1. MoO₂Br₂* → MoO₂Br* + Br* on Mo(321) precovered with 16.2 B/nm², 1.11 nm² cell: harmonic transition-state theory on r2SCAN+rVV10//rev-vdW-DF2 (remark: the same calculation in rev-vdW-DF2 missed its lab check on clean surfaces' barriers; the search may have missed a lower arrangement of the layer; may be too fast, as any rise to the separated fragments isn't counted) base-10 logarithm of the reactive sticking coefficient at 300 °C 0.0